DFT results

Task: estimate the HSE06 hybrid DFT result for AlBrCa2O3 (space group P4/nmm, no. 129).
Answer: heat of formation -2.92 eV atom⁻¹

Q: What does r2SCANh give for HfO16Ti7 (space group Imm2, no. 44) (no spin)?
A: The heat of formation is -3.40 eV atom⁻¹.

Task: estimate the r2SCAN+U result for CuNiO4Pd (space group Imma, no. 74).
Answer: heat of formation -0.82 eV atom⁻¹

Task: estimate the r2SCAN meta-GGA result for Ga3Hf3Zr2 (space group P63/mcm, no. 193).
Answer: heat of formation -0.53 eV atom⁻¹

Q: What does r2SCAN+rVV10 give for Br4Na2Zn (space group Pnma, no. 62)?
A: The heat of formation is -1.46 eV atom⁻¹.

Task: estimate the DFT (PBEsol) result for Ge2MgTb2 (space group P4/mbm, no. 127).
Answer: heat of formation -0.84 eV atom⁻¹

Task: estimate the r2SCANh result for As7In8NiS32 (space group C2, no. 5).
Answer: heat of formation -0.29 eV atom⁻¹

Task: estimate the r2SCAN+rVV10 result for CuK2NbSe4 (space group Fddd, no. 70).
Answer: heat of formation -1.09 eV atom⁻¹

Q: What does r2SCAN+rVV10 give for C3FeO3S (space group P-1, no. 2)?
A: The heat of formation is -0.66 eV atom⁻¹.

Task: estimate the r2SCAN+U result for BaCoO2 (space group P3121, no. 152).
Answer: heat of formation -2.09 eV atom⁻¹

Q: What does r2SCAN meta-GGA give for CrIr17La27 (space group P1, no. 1)?
A: The heat of formation is -0.68 eV atom⁻¹.

Task: estimate the DFT (PBEsol) result for MnSiY (space group P4/nmm, no. 129).
Answer: heat of formation -0.59 eV atom⁻¹

Task: estimate the r2SCAN+rVV10 result for 2H-TaTe2 (space group P63/mmc, no. 194).
Answer: heat of formation -0.40 eV atom⁻¹

Q: What does r2SCAN+rVV10 give for Fe3NNi2 (space group P4132, no. 213)?
A: The heat of formation is -0.10 eV atom⁻¹.

Q: What does HSE06 hybrid DFT give for AgPN2 (space group I-42d)?
A: The heat of formation is -0.10 eV atom⁻¹.

Q: What does r2SCAN+rVV10 give for In2S2Te (space group I41md, no. 109)?
A: The heat of formation is -0.62 eV atom⁻¹.

Task: estimate the r2SCAN meta-GGA result for Al12Mg16Y (space group I-43m, no. 217).
Answer: heat of formation -0.07 eV atom⁻¹

Measurements on O3SrZr (Pnma) find a formation enthalpy of -1767.3 kJ/mol (298 K).
Task: estimate the r2SCAN+rVV10 result for cubic perovskite O3SrZr.
Answer: heat of formation -3.60 eV atom⁻¹

Task: estimate the r2SCAN+rVV10 result for Cs2F6NaRh (space group Fm-3m, no. 225).
Answer: heat of formation -2.69 eV atom⁻¹

In experiments on TiAl3 (γ, I4/mmm), the formation enthalpy is -142.3 kJ/mol.
Task: estimate the DFT (PBEsol) result for L12 TiAl3 (space group Pm-3m).
Answer: heat of formation -0.37 eV atom⁻¹

Q: What does r2SCAN meta-GGA give for Br3NaSr (space group Cmcm, no. 63)?
A: The heat of formation is -2.17 eV atom⁻¹.

Q: What does r2SCAN+rVV10 give for HgGa4As4S (space group Cm)?
A: The heat of formation is -0.41 eV atom⁻¹.

Q: What does r2SCAN meta-GGA give for Al2Ir (space group Pnma, no. 62)?
A: The heat of formation is -0.84 eV atom⁻¹.

Task: estimate the r2SCAN meta-GGA result for Li2O6TeZn2 (space group C2/m, no. 12).
Answer: heat of formation -1.64 eV atom⁻¹

Q: What does DFT (PBEsol) give for In5Bi (space group R32)?
A: The heat of formation is 0.02 eV atom⁻¹.

Q: What does HSE06 hybrid DFT give for ZnBeGe2N4 (space group I-4)?
A: The heat of formation is -0.42 eV atom⁻¹.

Q: What does r2SCAN+rVV10 give for BiIn2S (space group I41/amd, no. 141)?
A: The heat of formation is -0.29 eV atom⁻¹.

Task: estimate the r2SCAN meta-GGA result for Ag4In (space group Pnma, no. 62).
Answer: heat of formation -0.04 eV atom⁻¹

Task: estimate the r2SCAN+rVV10 result for AlIn2P3 (space group I-4m2, no. 119).
Answer: heat of formation -0.46 eV atom⁻¹

Task: estimate the HSE06 hybrid DFT result for CaGe4O9 (space group C2, no. 5).
Answer: heat of formation -1.94 eV atom⁻¹

Task: estimate the r2SCAN meta-GGA result for Be35MoO36 (space group P3m1, no. 156).
Answer: heat of formation -2.84 eV atom⁻¹

Experiment gives O8W3 (phase not stated) a formation enthalpy of -2232.2 kJ/mol (298 K).
Task: estimate the r2SCAN+U+rVV10 result for O8W3 (space group Pbam, no. 55).
Answer: heat of formation -2.14 eV atom⁻¹